Computed values

the reaction CHF2* → CF2* + H* on Rh(100) | optB88-vdW//rev-vdW-DF2 (remark: not checked against measurements) | reaction energy E_rxn, non-interacting separate adsorbates -0.47 eV
Hf2Si2O5N2 in the amorphous state, reaction Hf-N + H2 → Hf-H + H-N of one molecule with one Hf-N bond, lowest identified by screening such bonds | rev-vdW-DF2 on r2SCAN+rVV10 geometries (remark: the same calculation in r2SCAN+rVV10 missed its lab check on reaction energies; a learned potential made the glass; the search is unsure in glasses with a metal; the attacked bond doesn't fully break) | energy of the product minus that of the free molecule plus the empty glass -0.29 eV
CH3N(CH)CH2* → CH3NCH2* + CH* on Pt(111) | r2SCAN+rVV10//rev-vdW-DF2 (remark: not checked against measurements) | reaction energy E_rxn, non-interacting separate adsorbates -0.37 eV
surface reaction NH* + O* → OH* + N* on the Ir(100) surface | optB88-vdW//rev-vdW-DF2 (remark: not checked against measurements) | reaction energy E_rxn, non-interacting separate adsorbates 0.26 eV
dissociation of adsorbed Ni(CO)3 into adsorbed Ni(CO)2 and CO on the Al-terminated Ni2Al3(10-11) surface | rev-vdW-DF2 (remark: this method puts whole depositions too far uphill; a bond is so stretched that an adsorbate may be little more than its pieces) | reaction energy E_rxn, non-interacting separate adsorbates -0.75 eV
loss of one I atom from adsorbed SiF3I to the Co/Si-terminated CoSi2(110) surface, leaving SiF3* and I* | optB88-vdW//rev-vdW-DF2 (remark: not checked against measurements) | reaction energy E_rxn, non-interacting separate adsorbates -1.10 eV
reaction HfH(cyclo[CCHCHCHCH])(NH)Cl* → HfH(NH)Cl* + cyclo[CCHCHCHCH]* on Hf/N-terminated HfN(100) | rev-vdW-DF2 (remark: this method puts whole depositions too far uphill) | reaction energy E_rxn, non-interacting separate adsorbates 1.03 eV
loss of one H atom from adsorbed Si2H6 to the Si/Ti-terminated Ti5Si3(0001) surface, leaving SiH3SiH2* and H* | rev-vdW-DF2 (remark: not checked against measurements; the program warned about an electronic state) | reaction energy E_rxn, non-interacting separate adsorbates -1.43 eV
surface reaction H2O* + F* → HF* + OH* on an Al/Cu-terminated η2-CuAl(001) slab in the b < c < a axis setting | rev-vdW-DF2 (remark: not checked against measurements) | reaction energy E_rxn, non-interacting separate adsorbates 0.82 eV
(000-1)-oriented 4H-SiC in which every outermost carbon atom carries one hydrogen atom, etch step F2(g) → F (on a further H) + F (on the site's neighbour Si), with the surface's C-Si and C-H parted, which frees HF (the first reaction of F2 near the C-Si back bond of (*Si)3CH), supercell cross-section 0.98 nm² | r2SCAN+rVV10 (remark: not checked against measurements; on the hexagonally stacked one of this polytype's two terraces; the path was followed in a higher electronic state) | reaction energy from separated reactants to product -3.24 eV
β-Si3N4(0001) slab covered with 6.0 Cl/nm² and 6.0 NH/nm², etch step (*N)2SiCl2 + HF(g) → (*N)SiCl2F + *NH (HF breaking the Si-N back bond; once the site has reacted with 1 HCl; the site also has a dative bond to *NH2), supercell cross-section 1.50 nm² | rev-vdW-DF2//r2SCAN+rVV10 (remark: not checked against measurements; other bonds change too) | ΔE_rxn (separated reactants → product, best site found) -2.02 eV
HfAl2O5 in the amorphous state, reaction Hf-O + H2 → Hf-H + H-O of one molecule with one Hf-O bond, one site chosen for a low-lying TS, d(Hf–O) = 1.93 Å, ∠Hf–O–Hf = 150°, 7 O on the attacked Hf, 2 Hf on the leaving O | r2SCAN+rVV10 (remark: this method missed its lab check on reaction energies; a learned potential made the glass; the search is unsure in glasses with a metal; the attacked bond doesn't fully break) | energy of the product minus that of the free molecule plus the empty glass 1.15 eV
TaN(10-11) surface reaction Ta(NH)I3* → TaNI3* + H* (ε phase, N-terminated slab) | r2SCAN+rVV10//rev-vdW-DF2 (remark: this method puts whole depositions too far uphill; a pose with a barely broken bond is lower) | reaction energy E_rxn, non-interacting separate adsorbates -2.12 eV
BH3(ad) → BH2(ad) + H(ad) on Cp/Mo(110) (Cp precoverage 2.3 × 10¹⁴ cm⁻²), cell cross-section 1.75 nm^2 | optB88-vdW//rev-vdW-DF2 (remark: not checked against measurements) | reaction energy E_rxn, non-interacting separate adsorbates -0.02 eV
NH2- and H-passivated Si(100)-2×1 with one of each per dimer, lined up on opposite sides of the dimer row, reaction N-H* + SiH2(NEt2)2 → N-SiH2(NEt2)* + HNEt2 (first ligand exchange), slab area 1.18 nm² per cell | RPBE//r2SCAN+rVV10 (remark: not checked against measurements; the by-product is still bonded) | reaction energy from isolated reactants to adsorbed products (before desorption) 1.41 eV | desorption energy of the gas-phase product -0.77 eV
bond-breaking step Al(CH3)3* → Al(CH3)2* + CH3* on the Al/Cu-terminated (101) slab of θ-CuAl2 | RPBE//rev-vdW-DF2 (remark: this method puts whole depositions too far uphill) | reaction energy E_rxn, non-interacting separate adsorbates -0.43 eV